DFT (r2SCAN) predicts that InAu$_{4}$Sc$_{5}$ in P4/mmm has a density of states within about 0.4 eV of the Fermi energy of 0.729 states/eV per atom.
DFT-PBEsol predicts that Bi$_{4}$ZnMgCa$_{2}$ in I$\bar{4}$m2 (remark: doubtful) has a density of states within about 0.4 eV of the Fermi energy of 0.189 states/eV per atom.